Calculated properties

Compound  Space group  Method  Volume per atom [Å³/atom]
Y5C  P-3m1  r2SCAN  28
Rh3Ge7  Im-3m  r2SCAN  16